Calculated properties

Mo in Im-3m, random distribution of Cr on the Mo sublattice, 25.0 per 100 host sites, ferromagnetic initial configuration by DFT (PBEsol) (remark: from only two cells) => root-mean-square displacement of the atoms from their lattice sites 0.06 Å, largest principal strain against the perfect crystal at equal volume (in any cell, uncertain by up to 2 points) 0.1 %
diamond-cubic Ge, substitutional phosphorus neighboring substitutional tin, +1 charge state, lattice parameters fixed at experimental values by r2SCAN meta-GGA (remark: such values missed their lab check; one k-point can split like atoms by about 0.3 eV) => initial-state Ge 2p binding-energy shift from the perfect crystal (mean over 3 atoms 3.0 Å from the defect's centre) 0.62 eV, initial-state Ge 2p binding-energy shift from the perfect crystal (mean over 2 atoms 3.2 Å from the defect's centre) 0.12 eV, initial-state Ge 2p binding-energy shift from the perfect crystal (one atom 3.3 Å from the defect's centre) 0.12 eV, initial-state Ge 2p binding-energy shift from the perfect crystal (mean over 2 atoms 4.1 Å from the defect's centre) 0.27 eV, initial-state Ge 2p binding-energy shift from the perfect crystal (mean over 3 atoms 4.2 Å from the defect's centre) 0.27 eV, initial-state Ge 2p binding-energy shift from the perfect crystal (mean over 3 atoms 5.0 Å from the defect's centre) 0.22 eV
amorphous ternary oxide containing gallium and zinc in a mole ratio of 1 to 5, Zn atom (bonded to 4 O; 3.19 Å from the defect) at interstitial H (charge -1; as a hydroxyl; nearest metals Zn at 2.5 Å, Zn at 2.5 Å, Zn at 2.8 Å, Zn at 2.9 Å and Ga at 3.0 Å) by LAK on r2SCAN geometries (remark: such values missed their lab check; a learned potential made the glass; metals trap two of the electrons, and in HSE06 such forms are almost never as stable as charge +1; includes a lasting rearrangement of the glass) => quadrupole coupling C_Q of ⁶⁷Zn 5.9 MHz
AlN(0001) with an F to top-Al ratio of 3:4, recoil ejection of AlF from the surface, T = 0 K, supercell area 1.00 nm², outward normal recoil of the whole AlF species, with its Al atom 1.67 Å deeper than the topmost atom and 3 Al–N bonds to the surface by r2SCAN meta-GGA (remark: not checked against measurements) => frozen-atom removal energy (to take neutral AlF far away with every atom frozen) 9.49 eV
diamond cubic Si in Fd-3m, substitutional platinum neighboring substitutional sulfur, charge 0, spin 1, about C3v symmetry, nucleus: Si with 4 Si at 2.35 to 2.36 Å, 6.05 Å from the atom with the most spin, mean of 3 alike by PBEsol on HSE06 geometries (remark: the ground state is unsure; a mean over unlike nuclei or directions; not a gapped ground state in this method; sensitive to the k-mesh) => net spin on the atom (in its Voronoi cell) 0.009 electrons
gaseous Se(OH)(OiPr), name: hydroxo(isopropoxo)selenium by binary-encounter-Bethe (BEB) theory on G0W0 levels//ωB97X-D3(BJ) (remark: not checked against measurements) => electron-impact ionization rate coefficient (Maxwellian electrons, kT = 2 eV) 4.5e-16 m³/s, electron-impact ionization rate coefficient (Maxwellian electrons, kT = 3 eV) 3.4e-15 m³/s, electron-impact ionization rate coefficient (Maxwellian electrons, kT = 5 eV) 2.1e-14 m³/s, electron-impact ionization rate coefficient (Maxwellian electrons, kT = 10 eV) 1.1e-13 m³/s
pristine copper (111) substrate, C atom (bonded to 2 H, C and P) of intact adsorbed BuPO3H2, coverage = 0.67/nm2 by PBEsol ΔSCF on r2SCAN+rVV10 geometries (remark: its lab check passed, but had no case like this) => core-level C 1s binding energy (from the Fermi level, calibrated to one measured line) 285.05 eV
gaseous Ta(NtBu)(NEtMe)2, name: (tert-butylimido)bis(ethylmethylamido)tantalum by binary-encounter-Bethe (BEB) theory on G0W0 levels//ωB97X-D3(BJ) (remark: not checked against measurements) => total electron-impact ionization cross section at 50 eV 42.1 Å², total electron-impact ionization cross section at 70 eV 44.1 Å², total electron-impact ionization cross section at 100 eV 42.5 Å², total electron-impact ionization cross section at 200 eV 33.3 Å², total electron-impact ionization cross section at 500 eV 19.4 Å², total electron-impact ionization cross section at 1000 eV 11.7 Å²
amorphous In-Ga-Zn oxide (In:Ga:Zn = 1:3:2), Zn atom (bonded to 4 O at 1.89 to 2.11 Å), defect-free, quenched sample 8 by r2SCAN with semicore states (remark: such values missed their lab check; a learned potential made the glass) => quadrupole coupling C_Q of ⁶⁷Zn -23.9 MHz
Si-N bond cleavage in Si(NHSiH3)F2-NHSiH3 (silicon nitride cluster model) by HO2⁻ in water, O-O bond of HO2⁻ retained, plus 3 explicit H2O, etchant conc. 1 M, proceeding associatively by LC-ωPBE-D3(BJ)/SMD//B3LYP-D4 (remark: this method missed its lab check) => Gibbs energy of the reactant complex relative to the separated reactants (25 °C) 19.9 kJ/mol, Gibbs energy of the first transition state relative to the separated reactants (Si-O forms, 25 °C) 31.3 kJ/mol, Gibbs energy of the first intermediate relative to the separated reactants (adduct, 25 °C) -24.8 kJ/mol, Gibbs energy of the second intermediate relative to the separated reactants (adduct, 25 °C) 5.2 kJ/mol, Gibbs energy of the third transition state relative to the separated reactants (Si-N breaks, 25 °C) 26.2 kJ/mol, Gibbs energy of the product complex relative to the separated reactants (25 °C) -48.5 kJ/mol
HF-induced splitting of AlF2(H2O)-OAl(OH)2(H2O) (Al2O3 model cluster) at its Al–O bond with H3O⁺ as co-reactant under aqueous conditions, route starting with metal binding of the new group, in 1 M pre-associated etchant with 3 extra explicit solvent waters by r2SCAN-D4/SMD//B3LYP-D4 (remark: this method missed its lab check; the metal has fewer neighbors than in many solids, so may react far more easily than its film; the metal may hold too few waters; ωB97M-V's barriers on metals are below measured ones; forms with a further bridge, which can be much lower, were left out) => log10 of the Eyring rate per bond in s⁻¹ (25 °C, 1 mol/L of preassociated etchant) 5.4
β-Si3N4(0001) with 6.0 NH2 and 6.0 NH per nm² and a NH2-for-Cl exchange density of 6.0 nm⁻², one impact of a neutral 50 eV Ar atom, normal incidence, aimed 0.1 Å from the highest Si atom, on a line passing 1.00 Å from an Cl 1.7 Å above the top and 0.10 Å from an Si 0.1 Å below the top, slab at 0 K, depths below the host's highest atom, negative above it by r2SCAN molecular dynamics (remark: one trajectory, not a mean) => kinetic energy of the slab (at 32.1 fs) 18.18 eV, kinetic energy of the slab (at 72.7 fs) 17.65 eV, kinetic energy of the slab (at 125.9 fs) 18.58 eV, kinetic energy of the slab (at 191.3 fs) 10.39 eV, kinetic energy of the slab (at 238.8 fs) 10.29 eV, kinetic energy of the slab (at 279.9 fs) 6.52 eV